Calculated properties

| crystal | case | method | remark | result |
|---|---|---|---|---|
| clean monoclinic WO₃(001) surface | etch step CCl4(g) → CCl3 (near the surface, with no covalent bond to it) + Cl (on 1 W), where the CCl3 is held as a cation (CCl4 breaking its C-Cl bond), surface unit cell of 1.08 nm² | HSE06-D3(BJ)//r²SCAN+rVV10 | not checked against measurements; the saddle may be that of another motion | activation barrier relative to the adsorbed state 1.57 eV; relative energy of the transition state, with the separated reactants as zero 0.97 eV; reverse barrier 0.33 eV; E_a,overall (largest rise from any state to a later one) 1.57 eV |
| otherwise Cl-covered Ge(001)-2×1 | reaction SiH3Cl(g) → SiH2Cl* + H* (dissociative adsorption) at the two atoms of one dimer (bare Ge and bare Ge), 2.56 nm² cell | HSE06-D3(BJ)//r²SCAN+rVV10 with a ωB97M-V cluster correction | r2SCAN+rVV10 missed its lab check on barriers | activation barrier relative to the adsorbed state 0.75 eV; ΔE‡ measured from the infinitely separated reactants 0.12 eV; reverse barrier 1.96 eV |
| β-Si₃N₄(0001) surface with 6.0 NH₂ and 6.0 NH groups per nm² | etch step (*N)2(*NH)Si(NH2) + HF(g) + H2O(g) → (*N)(*NH)SiF(NH2) + *NH + H2O(g) (HF breaking the Si-N back bond (to *N), with H2O as the proton's relay), surface unit cell of 1.50 nm² | HSE06-D3(BJ)//r²SCAN+rVV10 | r2SCAN+rVV10 missed its lab check on barriers | activation barrier relative to the adsorbed state 2.39 eV; relative energy of the transition state, with the separated reactants as zero 1.01 eV; transition-state energy relative to the adsorbed products 0.82 eV |
| (101) surface of α-cristobalite SiO₂ with 4.9 Q³ silanols per nm² | reaction OH* + tBuOH → OtBu* + H2O (surface group's replacement), 1.63 nm² surface cell | HSE06-D3(BJ)//r²SCAN+rVV10 | not checked against measurements | energy barrier relative to the adsorbed reactants 1.60 eV; energy of the activated complex with the isolated reactants taken as zero 0.66 eV; reverse energy barrier from the product state before desorption 1.43 eV |
| adsorbate-free Al(111) | reaction Cl* + SiH3* → SiH3Cl (ligand's removal by a reducing agent's fragment; following SiH3Cl → SiH3* + Cl*; the grafted Si is bonded to one Al of the surface), surface cell area 1.10 nm² | RPBE//r²SCAN+rVV10 | not checked against measurements | activation energy E_a 1.15 eV |
| hydroxylated beta-Ga₂O₃ (010) surface with 5.8 terminal and 5.8 bridging OH groups per square nanometre | reaction O-H* + O-Ga(OH)2* → (O)2Ga(OH)* + H2O (condensation; following O-H* + GaMe3 → O-GaMe2* + CH4 and then O-GaMe2* + H2O → O-GaMe(OH)* + CH4 and then O-GaMe(OH)* + H2O → O-Ga(OH)2* + CH4; the grafted Ga is bonded to one O and one OH of the surface), surface cell area 1.37 nm² | RPBE//r²SCAN+rVV10 | not checked against measurements; a higher saddle may lie on the way; may be largely strain | activation energy E_a 0.46 eV; energy barrier of the reverse surface reaction, from adsorbed products 0.04 eV |
| hydroxylated wurtzite ZnO(10-10), with 3.0 terminal OH, 3.0 bridging OH and 3.0 H2O per nm² | reaction O-H* + Zr(NMe2)4 → O-Zr(NMe2)3* + HNMe2 (first ligand exchange), 1.34 nm² cell | HSE06-D3(BJ)//r²SCAN+rVV10 | r2SCAN+rVV10 missed its lab check on barriers; a barrierless path may exist; a higher saddle may lie on the way; a lower path may exist; the saddle covers only a later part of the step | barrier height with respect to the start of the path 0.22 eV; ΔE‡ measured from the infinitely separated reactants -1.34 eV; overall energy barrier including desorption (largest rise from any state to a later one) 0.22 eV |
| bare Co(0001) | reaction WCl5 → WCl4* + Cl* (dissociative adsorption), 0.84 nm² cell | r²SCAN+rVV10 | this method missed its lab check on barriers; its electronic state is in doubt | activation barrier relative to the adsorbed state 0.17 eV; reverse barrier 0.23 eV |